Simulation summary

Formula	Symmetry	lab value	Method	Calculated density [g/cc]	Energy relative to competing phases [meV atom⁻¹]	Cohesive energy [eV atom⁻¹]
tetragonal CuInTe<sub>2</sub>	I-42d	density = 6.1 g/cm³ (chalcopyrite), cohesive energy = 2.78 eV per atom (heat of atomization)	r²SCAN+rVV10	6.04	-27	3.28